Simulation summary

According to LDA, a (100)-oriented ordered In0.8Ga0.2As surface (space group I-4) (film thickness 14.2 Å) (remark: doubtful: it includes the strain energy of another functional's geometry) has an E_surf of 0.91 J/m².
At the MS1 level, a (11-20)-oriented ordered Ga0.25Al0.75As0.5Sb0.5 surface (space group P3m1) (film thickness 10.4 Å) (remark: doubtful: it includes the strain energy of another functional's geometry) shows an E_surf of 0.54 J/m².
At the r2SCAN level, the (110) surface of Ti3Cu (space group P4/mmm) (6.1 Å film) shows an E_surf of 1.99 J/m².
According to PBEsol, the (11-20) surface of Pt2NiAg (space group R-3m) (8.2 Å film) has an E_surf of 2.08 J/m².